Calculated properties

Compound & Symmetry & Case & experiment & Theory & Remark & Result \\
\hline
In$_7$PAs$_4$Sb$_2$ & R3m, #160 & - & - & SevenNet-l3i5 (machine-learned potential) & - & formation energy -0.2 eV/atom \\
Nb$_2$TiPtS$_8$ & P3m1, #156 & - & - & GFN1-xTB (tight binding) & - & density of states within about 0.4 eV of the Fermi level 0.915 states/eV per atom \\
ZnCaSiGeN$_4$ & I-4, #82 & (001) in-plane biaxial strain of +1% & - & HSE06 & - & calculated band gap 3.6 eV \\
BeCd4Se5 & I-4 & - & - & TASK & - & hole mass (harmonic mean over directions) 0.365 m_e \\
NbTlBa$_2$O$_6$ & R-3, #148 & uniaxial strain ∥ [0001]: +1.6% & - & HSE06 & - & mean transverse strain -0.451 % \\
Ga$_2$Au$_2$S$_3$Se & R3m, #160 & - & - & r²SCAN+D3(BJ) & - & density of states within about 0.2 eV of the Fermi level 0.289 states/eV per atom \\
Tl$_3$AlNi$_6$Y$_2$ & C2/m, #12 & (100) in-plane biaxial strain of +1% & - & MS0 & - & density of states within about 0.4 eV of the Fermi level 0.824 states/eV per atom \\
Hg2Mg6S7Se & P3m1 & - & - & MACE-MPA-0 (machine-learned potential) & - & formation energy -1.1 eV/atom \\
PtSSe & P6$_3$mc, #186 & - & - & HSE06 & doubtful: it includes the strain energy of another functional's geometry & formation energy -0.4 eV/atom \\
rhombohedral perovskite NbKO$_3$ & - & - & - & WC & doubtful & hole mass (harmonic mean over directions) 1.440 m_e \\
Ti3Cu5 & P4/mmm & - & - & EAM (force field) & doubtful: it relaxed to a cell whose proportions differ from the given one's by over 8%; without LO-TO splitting & highest zone-center phonon frequency 258 cm-1 \\
In$_2$Ni$_3$ & P-3m1, #164 & - & - & MACE-MPA-0 (machine-learned potential) & - & volume 16 Å³/atom \\
Rh$_2$Nb & I4/mmm, #139 & - & - & MACE-MPA-0 (machine-learned potential) & - & bulk modulus 219 GPa \\
Al$_2$MnCr & P4/mmm, #123 & - & - & HSE06 & - & density of states within about 0.2 eV of the Fermi level 0.337 states/eV per atom; spin polarisation near the Fermi level 13.36 %; largest spin moment on one atom 3.903 μB \\
PtCdBa & P4/nmm, #129 & (001) in-plane biaxial strain of +1.2% & - & GGA-PBEsol & - & volume 27 Å³/atom \\
PbRhHf & Pnma, #62 & lattice parameters set to HfRhGe values & - & PET-OMAD-S (machine-learned potential) & - & shear modulus (Hill average) 58.03 GPa; Young's modulus (Hill average) 163.1 GPa; Poisson's ratio (Hill average) 0.405; longitudinal speed of sound in a polycrystal 4.645 km/s; transverse speed of sound in a polycrystal 1.858 km/s; elastic Debye temperature 248.2 K \\
CuPt$_7$ & Fm-3m, #225 & - & - & rSCAN & - & density of states within about 0.2 eV of the Fermi level 1.194 states/eV per atom \\
In$_2$La$_2$O$_4$I$_3$Br & I4mm, #107 & - & - & optB88-vdW & - & formation energy -2.2 eV/atom \\
Rh2O3(II)-type Fe$_2$O$_3$ & - & - & - & r²SCAN & - & longest distance from Fe to its first shell of neighbours 2.159 Å \\
Be2Hg3SSe4 & R3m & - & - & GGA-PBEsol & - & formation energy -0.3 eV/atom \\
Pt$_2$Nb$_3$TaSi$_4$ & Cm, #8 & - & - & LDA & doubtful: it includes the strain energy of another functional's geometry & formation energy -0.7 eV/atom \\
Cd₄SeTeS₂ & Amm2 & -1.6% (100) biaxial strain & - & PET-OMat-S+D3(BJ) (machine-learned potential) & - & energy relative to the unstrained cell 3.349 meV/atom; mean in-plane stress, positive in tension -1.186 GPa \\
Ga$_5$InAg & P4/mmm, #123 & (110) in-plane biaxial strain of -1.2% & - & LDA & - & density of states within about 0.2 eV of the Fermi level 0.397 states/eV per atom \\
Bi$_2$SrO$_6$ & P-31m, #162 & under 2.5 GPa & Bi2SrO6 (P-31m) at ambient pressure: optical gap = 2.0 eV (diffuse reflectance) & GGA-PBEsol & - & calculated band gap 1.3 eV \\